Task: estimate the r2SCAN, Reuss's bound at 300 K result for Sr2NiSiO5 (P4/mmm).
Answer: r2SCAN Reuss-averaged bulk modulus at 300 K 168.4 GPa